1. silver platinum oxide (AgPtO2) (No. 10): HSE06 with spin-orbit coupling where it matters, over all directions conduction-band effective mass 0.59 m₀
2. GeTeS (P21/c): r²SCAN+rVV10, without spin-orbit coupling, over all directions conduction-band effective mass 0.94 m₀
3. 2H-SiC (P63mc): r²SCAN+rVV10 conduction-band effective mass 0.35 m₀ [experiment: SiC (α, wurtzite, P63mc): electron mass 0.6 m_e]
4. bismuth gold tungsten oxide (BiAuW2O8) (No. 12): r²SCAN+rVV10 conduction-band effective mass 1.86 m₀
5. bismuth scandium oxide (BiScO4) (No. 65): r²SCAN+rVV10 conduction-band effective mass 0.27 m₀
6. orthorhombic MgSiN2 (Pna21): HSE06 with spin-orbit coupling where it matters, over all directions conduction-band effective mass 0.38 m₀
7. calcium zirconium nitride (CaZrN2) (No. 166): HSE06 with spin-orbit coupling where it matters, over all directions conduction-band effective mass 0.32 m₀
8. ZnGa3ON3 (No. 1): HSE06 with spin-orbit coupling where it matters, over all directions conduction-band effective mass 0.22 m₀
9. Ca3WO6 (R-3): r²SCAN+rVV10 conduction-band effective mass 2.07 m₀
10. sillenite Bi12GeO20: HSE06 with spin-orbit coupling where it matters, over all directions conduction-band effective mass 0.94 m₀
11. clinopyroxene MgGeO3 (C2/c): HSE06 with spin-orbit coupling where it matters, over all directions conduction-band effective mass 0.39 m₀
12. KBiP2S6 (No. 4): r²SCAN, without spin-orbit coupling, over all directions conduction-band effective mass 4.96 m₀
13. Ag3PS4 (No. 31): r²SCAN conduction-band effective mass 0.25 m₀
14. ZnGa2GeN4 (Pmn21): HSE06 with spin-orbit coupling where it matters, over all directions conduction-band effective mass 0.22 m₀
15. ordered Ba0.5Sr0.5TiO3 (No. 107), carriers: electrons: HSE06 with spin-orbit coupling where it matters, over all directions conduction-band effective mass 0.65 m₀
16. ordered ZnSe0.2S0.8 (No. 82): r²SCAN conduction-band effective mass 0.19 m₀